When a (110) film of Au (t ≈ 9 Å, outermost Au atoms replaced with Ni) is calculated with GGA-PBE, the net magnetic moment is 0.20 μB/atom.

When a sheet of YNbSe4 in P2/m (2 layers) is calculated with DFT-LDA (remark: doubtful), the density of states within about 0.2 eV of the Fermi level is 0.176 states/eV per atom.